Simulation summary

1. InP3 [R-3m]: r2SCAN meta-GGA plasma energy 1.72 eV, root-mean-square Fermi velocity 4.68 ×10⁵ m/s, ρ_0 × λ 92.2 ×10⁻¹⁶ Ω m², smallest principal plasma frequency 1.71 eV, plasma frequency along the direction where it is highest 1.72 eV, ρ × λ (best axis) 89.9 ×10⁻¹⁶ Ω m²
2. MnFe5Ge3 [P-31m]: r2SCAN meta-GGA g(E_F) 0.60 per eV per atom
3. NaBeCl3 [P-1]: r2SCAN+rVV10 shifted to the HSE06 gap 589 nm refractive index along an indicatrix axis inclined at 56° to b 1.62, index of refraction at 11° to the a-axis for a wavelength of 589 nm 1.63, 589 nm refractive index along an indicatrix axis inclined at 52° to b 1.64
4. MgAu5 [P-62m]: r2SCAN meta-GGA volume 17.4 A^3/atom
5. TlAcSe2 [R-3m]: r2SCAN+rVV10 shifted to the HSE06 gap RI at 589 nm (polarization ⊥ c) 2.83, refractive index n_c at 589 nm 2.81
6. Tl4PuCl7 [C2/m]: r2SCAN+rVV10 in-plane effective electron mass m*_e,∥ 12 m_0, electron effective mass for density of states calculations 13 m_0, conduction-band effective DOS at room temperature 1.1e+21 cm⁻³, spacing of the two lowest conduction bands in the spin channel of the CBM 0.12 eV, density-of-states mass m_d* for holes 21 m_0, effective valence band density of states (300 K) 2.3e+21 cm⁻³
7. BaCu2Si [Pmmn]: r2SCAN meta-GGA shear elastic modulus 25.7 GPa, Young's modulus 67.8 GPa, Poisson's ratio σ 0.32, theoretical density 5.75 g/cm^3, bulk modulus 61.1 GPa, universal elastic anisotropy index 0.60
8. Mg14AlBi [Amm2]: r2SCAN meta-GGA N_3p(E_F) of Al in states/(eV·Al atom) 0.40, N_6s(E_F) of Bi in states/(eV·Bi atom) 0.030, N_6p(E_F) of Bi in states/(eV·Bi atom) 0.24
9. SrRh2Si2 [Fddd]: r2SCAN meta-GGA shear elastic modulus 46.5 GPa, Young's modulus 122 GPa, Poisson's ratio σ 0.32, theoretical density 6.05 g/cm^3, bulk modulus 106 GPa, universal elastic anisotropy index 0.78
10. C12H11N3O3 [P-1]: r2SCAN+rVV10 average atomic basin volume of carbon from Bader analysis 9.1 Å^3, average atomic basin volume of hydrogen from Bader analysis 6.3 Å^3, average atomic basin volume of oxygen from Bader analysis 16.1 Å^3, average atomic basin volume of nitrogen from Bader analysis 15.5 Å^3
11. UPtSn [F-43m]: r2SCAN meta-GGA interband imaginary permittivity ε″ at 3 eV 9.7, interband imaginary permittivity ε″ at 5 eV 15
12. BaPdCuAl [R3m]: r2SCAN meta-GGA real permittivity ε′ at 633 nm -6.3, ε″(633 nm) 8.5
13. Ba7Al4Ge9 [Fmm2]: r2SCAN meta-GGA electron occupation of the 4p subshell per germanium atom 3.4, occupied Ge 4p band centre relative to E_F -2.41 eV
14. TaW2 [C2/m]: r2SCAN meta-GGA absorption cross section per unit volume of a small sphere in water from 400 to 700 nm 12 μm²/μm³, absorption cross section per unit volume of a small sphere in water from 700 to 1350 nm 4.6 μm²/μm³
15. Sr4Sb2S [Cmce]: r2SCAN+rVV10 shifted to the HSE06 gap n (E ∥ a, λ = 589 nm) 3.87, refractive index at 589 nm for light polarized along b 3.47, refractive index n_c at 589 nm 4.19
16. La3Te4O10Cl5 [P-1]: r2SCAN meta-GGA electron occupation of the 5d subshell per lanthanum atom 1.1, DOS-weighted average of E − E_VBM over occupied La 5d states -2.65 eV, electron occupation of the 4f subshell per lanthanum atom 0.2, DOS-weighted average of E − E_VBM over occupied La 4f states -1.72 eV, electron occupation of the 5s subshell per tellurium atom 1.4, DOS-weighted average of E − E_VBM over occupied Te 5s states -8.19 eV
17. Ir2NiGe [Fmmm]: r2SCAN meta-GGA elastic constant C44 119 GPa, elastic constant C55 115 GPa, elastic constant C66 110 GPa
18. IrSiS [P21]: r2SCAN meta-GGA theoretical direct band gap 1.33 eV, theoretical E_g^SOC 1.00 eV
19. RbInO2 [R-3m]: r2SCAN meta-GGA electron effective mass m* 0.31 m_0
20. MnIn2SnI6 [R3]: r2SCAN+U+rVV10 magnetization M 0.00 μ_B/atom
21. Gd5O4(SeO3)2Cl3 [C2/m]: r2SCAN meta-GGA magnetization M 0.00 μ_B/atom
22. Ba3MgGe2 [Ibam]: r2SCAN with spin–orbit coupling valence-band spin splitting Δ_v 0.00 meV, linear-in-k valence-band spin-splitting parameter 0.00 eV Å, spin splitting of the conduction band 0.00 meV, coefficient α of the linear-in-k spin splitting in the conduction band 0.00 eV Å
23. La5RhAg2 [Pnma]: r2SCAN meta-GGA EFG V_zz (Rh) -11.0 ×10²¹ V/m², asymmetry parameter η of the Rh EFG tensor 0.49, EFG V_zz (Ag) 3.79 ×10²¹ V/m², asymmetry parameter η of the Ag EFG tensor 0.80
24. HfZrCN [R3m]: r2SCAN meta-GGA (remark: metallic, and in good metals electrons carry most of the heat) carrier thermal conductivity at room temperature according to the Wiedemann–Franz law 61 W/m·K, ratio of bulk modulus to shear modulus 1.35, longitudinal wave velocity 7.13 km s⁻¹, shear sound velocity 4.36 km s⁻¹, mean sound speed 4.81 km s⁻¹, θ_Debye 620 K, amorphous limit of the lattice thermal conductivity 1.7 W/m·K